DFT results

Q: What does r2SCAN meta-GGA give for Ag4 Ce3 Ge4 (No. 71)?
A: The shortest Ge–Ge bond length is 2.55 Å, the Ag–Ge nearest-neighbor distance is 2.64 Å, the Ce–Ag nearest-neighbor distance is 3.18 Å and the Ce–Ge nearest-neighbor distance is 3.19 Å.

Task: estimate the r2SCAN meta-GGA result for Co1 Ni1 (No. 12).
Answer: heat of formation 0.01 eV/atom

Task: estimate the r2SCAN meta-GGA result for Ba1 Ca1 O8 Se2 (No. 148).
Answer: average Bader volume of Ba 24.2 Å3, average Bader volume of Ca 12.2 Å3, average Bader volume of Se 8.2 Å3 and average Bader volume of O 16.0 Å3

Task: estimate the r2SCAN meta-GGA result for Fr1 In5 S8 (No. 12).
Answer: main component V_zz of the EFG tensor at Fr -16.0 ×10²¹ V/m² and quadrupole asymmetry parameter for francium 0.92

Q: What does r2SCAN meta-GGA give for Au5 Cu1 (No. 38)?
A: The average interband contribution to Im(ε) in the 800–2500 nm range is 9.0.

Q: What does r2SCAN with spin–orbit coupling give for Hf1 N2 O1 Zr1 (No. 107)?
A: The valence-band spin-splitting energy is 8 meV, the energy separation of the spin-split conduction bands is 0.00 meV and the k-linear conduction-band spin-splitting coefficient is 0.06 eV Å.

Q: What does HSE06 hybrid DFT give for Au2 Bi2 K1 Na3 (No. 6)?
A: The calculated E_g (direct) is 0.95 eV, the calculated band-gap energy (incl. SOC) is 0.45 eV and the calculated SOC-corrected minimum direct gap is 0.71 eV.

Task: estimate the r2SCAN meta-GGA result for In2 Rh4 Y1 Zn1 (No. 123).
Answer: abs. cross section per particle volume (small sphere in water, 400–700 nm) 14 μm²/μm³ and abs. cross section per particle volume (small sphere in water, 700–1350 nm) 4.6 μm²/μm³

Task: estimate the r2SCAN+U result for Fe4 Mn1 O8 Zn1 (No. 216).
Answer: modulus of rigidity 69.5 GPa, Young's modulus of elasticity 185 GPa, Poisson's ratio σ 0.33, crystallographic density D_x 5.12 g/cm³, inverse volume compressibility 178 GPa and universal anisotropy index (5G_V/G_R + K_V/K_R − 6) 0.46
Experimentally, Mn0.5Zn0.5Fe2O4 (alloy, spinel, Fd-3m) has a density of 5240.5 kg/m³ (powder, nanostructure, X-ray density, nanocrystalline, nominal composition, secondary Fe2O3 phase present, X-ray diffraction).

Q: What does r2SCAN meta-GGA give for La2 Pd1 Pt1 Zn4 (No. 38)?
A: The main component V_zz of the EFG tensor at Pd is 16.6 ×10²¹ V/m², the quadrupole asymmetry parameter for palladium is 0.15, the magnitude of the Pd quadrupole coupling constant is 265 MHz and the Pd NQR frequency ν_NQR (highest line) is 79.2 MHz.

Task: estimate the r2SCAN with spin–orbit coupling result for Hg1 P1 S1 Se2 (No. 2).
Answer: valence-band spin-splitting energy 0.00 meV, coefficient α of the SOC-induced valence-band spin splitting 0.00 eV Å, energy separation of the spin-split conduction bands 0.00 meV and k-linear conduction-band spin-splitting coefficient 0.00 eV Å

Task: estimate the r2SCAN+rVV10 result for Ba3 Br2 S4 (No. 15).
Answer: heat of formation -1.98 eV/atom